When a film of WN(10-10) on ZrRu(100) is calculated with r2SCAN+rVV10, the work of separation W_sep is 4.17 J m⁻², the shortest distance across the interface is 2.11 angstrom and the work function of WN minus that of ZrRu is 0.851 eV.